Computed values

Calculations on *MoOCl4 → *MoOCl3 + *Cl on Mo(321) predosed with oxygen to 10.8 atoms nm⁻² (in-plane cell area 1.11 nm²) with harmonic transition-state theory on rev-vdW-DF2 (remark: this method missed its lab check on clean surfaces' barriers; the layer rearranges into a higher form than its reference, and a lower one may exist; it may split as it lands; the barrier may be too high, as the path starts above the reactants' lowest state; may be too fast, as any rise to the separated fragments isn't counted) yield a log10 k_fwd (s⁻¹) at 200 °C of 3.5, a log10 k_fwd (s⁻¹) at 300 °C of 5.2 and a log10 k_fwd (s⁻¹) at 400 °C of 6.3.

Calculations on wurtzite AlN alloyed with Lu at 8.33% of the cation sites ((0001)-oriented film at -1% biaxial strain, single Al44Lu4N48 special quasirandom structure) with LDA (remark: not checked against measurements) yield an a of 3.108 Å and a c lattice parameter of 5.012 Å.

With transition-state theory on optB88-vdW//r2SCAN+rVV10, we obtain for tetrakis(dimethylamido)hafnium adsorbed on a full inhibitor layer of ethanol (bound by EtOH → C2H5O* + ½ H2; 4.2 per nm²) on clean platinum (111) surface (at a gas pressure of 10 Pa, in a 1.67 nm² simulation cell) (remark: not checked against measurements; the reference layer relaxed to a lower form; with estimated vibrations) a common logarithm of the fraction of sites occupied by the intact molecule at equilibrium at 250 °C, disregarding reactions of -12.5.

With RPBE on rescaled r2SCAN geometries, we obtain for CoSi2 (cobalt disilicide) (Fm-3m, cubic) (remark: not checked against measurements) a ballistic conductance per cross-sectional area of the bulk crystal for [011] transport at 300 K of 0.783 ×10¹⁵ S/m².

With transition-state theory on CCSD(T)//PBE0-D3(BJ), we obtain for the gas-phase reaction ZnCl(NHiPr) → ZnHCl + HN=CMe2 (remark: not checked against measurements) a log10 of the HPL rate constant k∞ in s⁻¹ at 200 °C of -5.0, a log10 of the HPL rate constant k∞ in s⁻¹ at 300 °C of -1.8 and a log10 of the HPL rate constant k∞ in s⁻¹ at 400 °C of 0.4.

With ωB97M-V//ωB97X-D3(BJ), we obtain for anion fragmentation (Y(NH2)2⁻ → Y(NH2) + NH2⁻, gas phase) (remark: not checked against measurements) a ΔE of dissociation at 0 K of 3.67 eV.

With r2SCAN+rVV10, we obtain for the reaction HCl(g) → HCl(surface, split or whole) on OH-terminated α-quartz SiO2(0001) (9.7 geminal OH per nm²) after uptake of 1.4 HCl per nm² (surface area of 1.44 nm² per cell) (remark: not checked against measurements) an average ΔE of reaction over the coverage range from zero to the present coverage of -0.32 eV and a mean reaction energy between 0.7 nm⁻² and this coverage of -0.32 eV.

Calculations on the etch step (*N)2Si(OH)2 + H2O(g) → (*N)Si(OH)3 + *NH (H2O breaking the Si-N back bond; once the site has reacted with 1 H2O; the site also has a dative bond to *NH2) on β-phase Si3N4(0001) with mixed surface termination, 6.0 NH2 plus 6.0 NH per nm² (surface area of 1.50 nm² per cell) with transition-state theory on r2SCAN+rVV10 (remark: this method missed its lab check on barriers; a higher saddle may lie on the way; a lower path may exist) yield a log10 of the reaction rate per free site (s⁻¹) from the gas at 1 Torr and 25 °C of -8.2, a log10 of the reaction rate per free site (s⁻¹) from the gas at 1 Torr and 250 °C of -4.0, a log10 of the reaction rate per free site (s⁻¹) from the gas at 1 Torr and 600 °C of -1.6, a log10 of the rate constant (s⁻¹) from the adsorbed state at 25 °C of -6.9, a log10 of the rate constant (s⁻¹) from the adsorbed state at 250 °C of 1.1 and a log10 of the rate constant (s⁻¹) from the adsorbed state at 600 °C of 5.3.

With RPBE//rev-vdW-DF2, we obtain for the decomposition of surface-bound RhO(CH2CHCHCH2) to surface-bound Rh(CH2CHCHCH2) and oxygen adatom on Rh(211) (remark: this method puts whole depositions too far uphill) a Δ_rE for separately adsorbed species of -0.48 eV.

Calculations on the gas-phase reaction GaMe2(acac) → GaMe2 + acac (acac: acetylacetonato) with CCSD(T)//PBE0-D3(BJ) (remark: not checked against measurements) yield a bond dissociation enthalpy, ΔH_298 of 461.1 kJ mol⁻¹.

Calculations on wurtzite AlN with Ca on 12.5% of the cation sites and Ti on 12.5% of the cation sites (stress-free, one quasi-random Al36Ca6Ti6N48 cell, single domain) with LDA (remark: the same calculation in r2SCAN+rVV10 missed its lab check) yield a d33 of 11.9 pm/V, a d31 of -4.6 pm/V, a d15 of -3.6 pm/V and an effective thin-film piezoelectric constant d33,f, clamped in plane, along c of 7.48 pm/V.

With GGA-PBEsol, we obtain for the step edge parallel to [001] between (110) terraces of RuAl (ruthenium aluminide) (Pm-3m, cubic) (unreconstructed single-layer step, vicinal (430) surface, terrace width 14.7 Å, most stable edge termination in PBEsol at mid-range chemical potentials, lowest-coordinated atom 8-fold Al, excess of 0.5 Al atoms per period relative to bulk plus terraces) (remark: such dipoles came out smaller than the few measured ones) a step dipole moment per repeat unit (positive when it reduces the work function) of 0.209 D.